DFT results

Re1 S4 Zr1, Bi at the Re position in a sheet, 1 of 6 replaced / HLE17 / ionization potential: 7.32 eV
Rh3 Ru1(100) surface (space group #139), 7.5 Å slab / r2SCAN meta-GGA / work function: 5.09 eV
Ge1 Ni2 Zn2, (10-10)-oriented film, approximately 14 Å thick, indexed in the ordered unit cell, with Pt on the outermost Ni sites / HSE06 hybrid DFT / N(E) within ~0.2 eV of EF: 0.310 states/eV per atom
Pb1 S1 Sn1 Te1 (space group #2), neutral Te monovacancy (next to 2 Pb and 4 Sn), 32-atom supercell, referenced to the pure elements / r2SCAN meta-GGA (remark: doubtful) / formation energy E_f: 1.84 eV
Cd1 Hg1 S1 Te1 (space group #24), Ga at the Hg position, 1 of 8 replaced / r2SCAN meta-GGA / substitutional energy: -0.21 eV
Sn2AsTe (space group R-3m), (11-20) surface, 8.4 Å film / r2SCAN meta-GGA / surface energy per unit area: 0.28 J/m2
Fe1 Ir7 (space group #139), Co at the Fe position, 1 of 4 replaced / DFT (PBEsol) / substitutional energy: 0.42 eV
Fe1 Ir1 Ti2(110) surface (space group #225), 8.5 Å slab / DFT (PBEsol) / surface energy per unit area: 2.32 J/m2
SrRuIr2Ga4 (space group R-3m), Co substituting for Ru, 1 in 4 / r2SCAN meta-GGA / N(E) within ~0.4 eV of EF: 0.355 states/eV per atom
Nb4 Ru5 Zn1(110) surface (space group #123), 8.9 Å slab / HSE06 hybrid DFT (remark: doubtful) / N(E) within ~0.2 eV of EF: 0.459 states/eV per atom
Cu3 O2 Se2 Sr2 (space group #139), neutral Se interstitial, 36-atom supercell, referenced to the pure elements / r2SCAN+SOC (remark: doubtful: it includes the strain energy of another functional's geometry) / formation energy E_f: 2.15 eV
Fe5 Ni2 Pd1 Pt2(110) surface (space group #47), 6.4 Å slab / DFT (PBEsol) / N(E) within ~0.2 eV of EF: 0.830 states/eV per atom / spin polarization near the Fermi level: -67.61 % / largest local spin magnetic moment μ_spin: 3.070 μ_B
P2 Si1 Zr1 (space group #6) / r2SCAN meta-GGA / N(E) within ~0.4 eV of EF: 0.081 states/eV per atom
C4 Ta2 W1 Zr1(11-20) surface (space group #160), 4.7 Å slab / DFT (PBEsol) / surface energy per unit area: 3.45 J/m2
Mg6 O8 Ti1 (space group #225), neutral Ti interstitial, supercell of 30 atoms / HSE06 hybrid DFT / calculated widest gap in the density of states around EF: 2.885 eV / calculated energy gap between occupied and unoccupied states: 1.816 eV / net spin magnetic moment per cell: 2 μ_B / largest local spin magnetic moment μ_spin: 0.821 μ_B
Al2 C4 W3 Zr3 (space group #164), vanadium at the Zr position (6-fold site), 1 of 12 replaced / r2SCAN meta-GGA / N(E) within ~0.4 eV of EF: 0.368 states/eV per atom
Hf3In4 (space group P4/mbm), (100) surface, 15.2 Å film / r2SCAN+SOC / N(E) within ~0.2 eV of EF: 0.901 states/eV per atom
Pd6 Sc1 Zr1 (space group #123), neutral Zr on the Pd site (next to 8 Pd and 4 Sc), 32-atom supercell, referenced to the pure elements / PET-OMAD-S (machine-learned potential) / formation energy E_f: 0.94 eV
Al5 In1 Sb6 (space group #156), Pb at the In position, 1 of 4 replaced / B3PW91 / calculated energy gap between occupied and unoccupied states: 0.000 eV
Al3 Ga5 Sb8 (space group #6), B at the Al position (site 2 of 2), 1 of 6 replaced / TASK / calculated widest gap in the density of states around EF: 0.953 eV / calculated energy gap between occupied and unoccupied states: 0.953 eV
Hf2WAl2Ga (space group C2/m) / DFT (PBEsol) / mean atomic volume: 17.0 Å³ per atom
Sr2SnO2S2 (space group C2/m), (010) surface, 7.6 Å film / r2SCAN+D3(BJ) / electron affinity χ: 2.39 eV
Al1 As6 Ga2 In3 (space group #25), neutral As monovacancy (site 2 of 4), supercell of 24 atoms / HSE06 hybrid DFT / calculated widest gap in the density of states around EF: 0.606 eV / calculated energy gap between occupied and unoccupied states: 0.000 eV
O6 Pb2 Ru1 Sc1 (space group #14), neutral Sc monovacancy, supercell of 40 atoms / DFT (PBEsol) (remark: not the ground state) / mean outward displacement of first-shell atoms from the defect site: 0.124 Å / maximum atomic displacement in the host lattice: 0.572 Å
ZnWO4 (space group P2/c), P substituting for Zn, 1 in 8 / r2SCAN+rVV10 / calculated widest gap in the density of states around EF: 1.682 eV / calculated energy gap between occupied and unoccupied states: 0.552 eV
Bi2 Te3 (space group #160), atomically thin sheet, 3L / r2SCAN+D3(BJ) / electron effective mass: 0.10 m_0
C1 Ir1 V2(11-20) surface (space group #160), 5.6 Å slab / HSEsol / calculated VBM–CBM gap: 0.00 eV
Cu3 Si1, (0001)-oriented film, thickness ≈ 8 Å, Pd substituted for the outermost Cu / DFT (PBEsol) / ⟨dNN⟩: 2.518 Å / geometric thickness (center to center of the outermost atoms): 6.300 Å / substituent–host NN distance in the slab: 2.536 Å
F6 Pb2 Sr1 (space group #71), neutral F monovacancy (10-fold site), 36-atom supercell, referenced to the pure elements / r2SCAN meta-GGA / formation energy E_f: 5.76 eV
Al5 Ni1 Pt3 (space group #156), Pb at the Al position (site 4 of 5), 1 of 20 replaced / PET-OMat-S (machine-learned potential) / substitutional energy: 1.82 eV
Mg3 O8 V2 (space group #64), As at the Mg position (site 1 of 2), 1 of 6 replaced / DFT (PBEsol) / length of lattice vector a: 6.129 Å / b-axis length: 11.47 Å / lattice parameter c: 8.379 Å / average distance from the dopant site to its 6 nearest neighbors: 2.154 Å / change in average atomic volume: 2.793 %
Mo7 Nb1 Ta1 (space group #42) / DFT (PBEsol) / N(E) within ~0.4 eV of EF: 0.533 states/eV per atom / Voigt–Reuss–Hill shear modulus: 116.5 GPa / Hill-averaged Young's modulus: 304.1 GPa / highest Γ-point phonon frequency of the simulation cell: 271.9 cm-1 / ΔE_mix vs. I4/mmm NbMo8 and I4/mmm NbTa8: -43.92 meV atom⁻¹ / VRH Poisson's ratio: 0.306